{"compound": "LiMnF₅", "space_group": "Pmmn", "method": "r2SCAN + SOC", "Mn orbital magnetic moment (spin quantization axis along [302]) [μ_B]": -0.020}
{"compound": "ordered W₀.₇₅Mo₀.₂₅Te₀.₅Se₁.₅", "space_group": "P6̄m2", "method": "HSE06 + SOC", "σ_c/τ (undoped, 600 K) [×10¹⁸ per Ω m s]": 4.6e-05, "σ_c/τ (undoped, 900 K) [×10¹⁸ per Ω m s]": 0.0023}
{"compound": "Hf₄FeSi", "space_group": "P4/mcc", "method": "r2SCAN + SOC", "Hf orbital moment for magnetization along the c axis [μ_B]": -0.014, "Hf orbital magnetic moment (spin quantization axis along a) [μ_B]": -0.028, "Fe orbital magnetic moment (spin quantization axis along a) [μ_B]": 0.027}
{"compound": "BaAuSF", "space_group": "Cmme", "system": "Au-on-Ba antisite", "method": "r2SCAN with HSE06 band edges", "remark": "further charges may be stable", "trap depth E_c − E_t (2-/3-) [eV]": 0.15}
{"compound": "CuHg₂GaTe₄", "space_group": "I4̄2m", "method": "HSE06 + SOC", "thermopower of the undoped material at 300 K assuming DOS-proportional scattering [μV K⁻¹]": -616, "thermopower of the undoped material at 600 K assuming DOS-proportional scattering [μV K⁻¹]": -307, "thermopower of the undoped material at 900 K assuming DOS-proportional scattering [μV K⁻¹]": -203}
{"compound": "Ca6Au3Zn", "space_group": "P21/m", "method": "r2SCAN meta-GGA", "η of the EFG at Zn": 0.13}
{"compound": "Ni₃Au₂Al₂", "space_group": "R3̄m", "system": "197Au Mössbauer spectroscopy", "method": "r2SCAN meta-GGA", "Au quadrupole splitting [mm/s]": -1.15, "EFG tensor eigenvalue V_zz for Au [×10²¹ V/m²]": -10.9, "η of the EFG at Au": 0.00}
{"compound": "CrRuIr₄", "space_group": "C2/m", "method": "r2SCAN + SOC", "μ_orb of Cr (spins ∥ [0.93 0.06 1]) [μ_B]": 0.104, "μ_orb of Ru (spins ∥ [0.93 0.06 1]) [μ_B]": 0.018, "μ_orb of Cr (spins ∥ [1 −0.79 −0.65]) [μ_B]": 0.054, "μ_orb of Ru (spins ∥ [1 −0.79 −0.65]) [μ_B]": 0.024}
{"compound": "Ba₃Sc(CO₃)F₇", "space_group": "Cmcm", "system": "S substitutional on F, Wyckoff position 16h (0.12, 0.24, 0.5), at the chemical potential limit most favourable to the defect", "method": "r2SCAN with HSE06 band edges", "remark": "further charges may be stable", "formation energy (E_F = E_g/2) [eV]": 1.78}
{"compound": "Ni₈Ir₂Zn", "space_group": "C2/m", "method": "r2SCAN + SOC", "magnetocrystalline anisotropy constant [MJ/m³]": 2.37, "magnetocrystalline energy [meV per magnetic atom]": 0.19, "μ₀H_a [T]": 10, "magnetic hardness parameter": 2.96, "theoretical limit of the magnetic energy product (BH)_max [kJ/m³]": 68}
{"compound": "BaAuH₂", "space_group": "P2₁/c", "method": "r2SCAN meta-GGA", "EFG tensor eigenvalue V_zz for Au [×10²¹ V/m²]": -83.8, "η of the EFG at Au": 0.17}
{"compound": "LaPdAuIn", "space_group": "R3m", "method": "r2SCAN meta-GGA", "EFG tensor eigenvalue V_zz for Au [×10²¹ V/m²]": 12.4, "η of the EFG at Au": 0.00, "magnitude of e²qQ/h at the Au site [MHz]": 164, "highest nuclear quadrupole resonance frequency of gold [MHz]": 81.8}
{"compound": "AgCrPuO6", "space_group": "P-31c", "method": "HSE06 hybrid DFT", "calculated electronic band gap [eV]": 0.35}
{"compound": "PbY₂IrO₈", "space_group": "Cmmm", "method": "HSE06 hybrid DFT", "calculated electronic band gap [eV]": 0.80}
{"compound": "amorphous Si3N4", "system": "N vacancy, mean over sites, Fermi level at the valence band's top, against N2 molecules", "method": "r2SCAN meta-GGA", "remark": "the same calculation in HSE06 failed its lab check in oxides; a learned potential made the glass; a lower structure may be missing", "E_form for charge state +2 [eV]": 1.87, "E_form for charge state +1 [eV]": 1.50, "E_form for charge state 0 [eV]": 3.19, "E_form for charge state -1 [eV]": 5.19}
{"compound": "MgNi6In5", "space_group": "Immm", "method": "r2SCAN meta-GGA", "CIELAB yellow-blue coordinate b*": 7}
{"compound": "Ba6PdAs2", "space_group": "C2/m", "method": "r2SCAN+rVV10", "energy above the convex hull [meV/atom]": 62, "cohesion energy [eV atom⁻¹]": 3.50, "D(E_F) [per eV per atom]": 0.27, "bare electronic specific heat coefficient γ [mJ/(mol K²)]": 5.85, "calculated density [g/cm³]": 4.05}
{"compound": "Cu2TiSe3", "space_group": "C2/m", "system": "Nb on Ti's site, in the growth that favours it most", "method": "r2SCAN with HSE06 band edges", "remark": "further charges may be stable", "defect formation energy of the -1 charge state for E_F at the valence band edge [eV]": 1.93}
{"compound": "Y₂FeIr₃P₄", "space_group": "P4̄m2", "method": "r2SCAN meta-GGA", "EFG tensor eigenvalue V_zz for Fe [×10²¹ V/m²]": 0.79}
{"compound": "CrNi₂", "space_group": "Cmcm", "method": "r2SCAN + SOC", "μ_orb of Cr (spins ∥ [1 −0.56 0]) [μ_B]": 0.005, "μ_orb of Cr (spins ∥ [1 0.06 0]) [μ_B]": 0.009}
{"compound": "lithium peroxide (101̄2) (P6₃/mmc)/barium hydride chloride (001) (P4/nmm)", "method": "r2SCAN+rVV10", "W_sep [J/m²]": 0.54, "shortest interfacial contact distance [Å]": 2.45, "interface dipole Δ [eV]": -0.12}
{"compound": "BaPdAuAl₂", "space_group": "P4/nmm", "method": "r2SCAN meta-GGA", "EFG tensor eigenvalue V_zz for Au [×10²¹ V/m²]": -1.13, "η of the EFG at Au": 0.00, "magnitude of e²qQ/h at the Au site [MHz]": 14.9, "highest nuclear quadrupole resonance frequency of gold [MHz]": 7.45}
{"compound": "SrAg₂F₈", "space_group": "I422", "method": "r2SCAN meta-GGA", "rms displacement of Ag along c at 298 K [Å]": 0.144, "square root of the mean-square displacement (MSD) of Ag along an axis normal to c at 298 K [Å]": 0.112, "rms displacement of Sr along c at 298 K [Å]": 0.106, "square root of the mean-square displacement (MSD) of Sr along an axis normal to c at 298 K [Å]": 0.126, "rms displacement of F along c at 298 K [Å]": 0.196, "square root of the mean-square displacement (MSD) of F along an axis normal to c at 298 K [Å]": 0.164}
{"compound": "UMoO₅", "space_group": "C2/c", "method": "r2SCAN+U shifted to the HSE06 gap", "direct-transition absorption coefficient α(589 nm) [per μm]": 21}
{"compound": "Sc₅NbCo₆", "space_group": "Immm", "method": "r2SCAN + SOC", "magnetocrystalline anisotropy constant [MJ/m³]": 0.0082, "magnetocrystalline energy [meV per magnetic atom]": 0.0016}
{"compound": "potassium superoxide", "space_group": "Immm", "method": "r2SCAN meta-GGA", "mean net atomic charge of K from Bader analysis [e]": 0.88, "mean net atomic charge of O from Bader analysis [e]": -0.44}
{"compound": "beryllium selenide (110) (F4̄3m) grown on bismuth metasilicate (100) (Cmc2₁)", "method": "r2SCAN+rVV10 with HSE06 band edges", "remark": "this method missed its lab check", "band offset CBM(BeSe) − CBM(Bi₂SiO₅) [eV]": 1.02}
{"compound": "K₂Hg₂F₇", "space_group": "Cmmm", "method": "HSE06 hybrid DFT", "magnitude of the largest F magnetic moment within atomic spheres [μ_B]": 0.30, "magnitude of the largest Hg magnetic moment within atomic spheres [μ_B]": 0.16}
{"compound": "Na4Au2SbP", "space_group": "Amm2", "method": "r2SCAN shifted to the HSE06 gap", "direct-transition absorption coefficient α(589 nm) [per μm]": 20}
{"compound": "Y₃AuN", "space_group": "Cmcm", "system": "197Au Mössbauer spectroscopy", "method": "r2SCAN meta-GGA", "Au quadrupole splitting [mm/s]": 3.41, "EFG tensor eigenvalue V_zz for Au [×10²¹ V/m²]": 32.1, "η of the EFG at Au": 0.12}
{"compound": "SrAu₂F₈", "space_group": "I422", "method": "r2SCAN meta-GGA", "EFG tensor eigenvalue V_zz for Au [×10²¹ V/m²]": -22.7, "η of the EFG at Au": 0.03}
{"compound": "La₂O₂(O₂)", "space_group": "C2/m", "system": "300 K", "method": "r2SCAN meta-GGA", "heat-capacity-weighted anharmonic phonon linewidth as a percentage of frequency": 2.3}